DFT results

| compound | space group | case | theory | incompressibility [GPa] | observed |
|---|---|---|---|---|---|
| copper | Fm3̄m | - | PBEsol | 166 | bulk modulus 140 GPa (293 K, soft) |
| hcp elemental ruthenium | - | - | LDA | 373 | bulk modulus 320.8 GPa (hcp) |
| InBSb₂ | P4̄m2 | - | PBEsol | 62 | - |
| TaVW2 | P4/mmm | - | MACE-MPA-0 (machine-learned potential) | 283 | - |
| 3C-SiC | F-43m | at 2 GPa | PET-OMAD-S (machine-learned potential) | 221 | SiC (β, F-43m) at ambient pressure: bulk modulus 220 GPa |
| GaYScN₃ | P3m1 | - | PET-OMAD-S (machine-learned potential) | 187 | - |
| Ge₃Si | P4̄m2 | - | PBEsol | 75 | - |
| AlCuTi | F4̄3m | - | LDA | 127 | - |